Calculated properties

CaSnSiO5 [No. 15] by DFT-HSE06 (remark: of the electrons alone, at long wavelengths) -> index of refraction (n) 1.76, linear birefringence 0.0449 [experiment: refractive index = 1.784 (malayaite, at 589 nm, single value given for biaxial mineral)]
C14 ScOs2 by DFT-r2SCAN -> formation energy -0.43 eV per atom